Compound	Space group	Theory	Frequency of the lowest Γ-point optical mode (negative values denote imaginary frequencies) [cm-1]	Mean clamped-ion dielectric constant	Static refractive index n(0) averaged over directions	Birefringence Δn (n$_{e}$ − n$_{o}$)
NaLiTiF$_{6}$	P312	PBEsol	87.58	2.395	1.548	0.020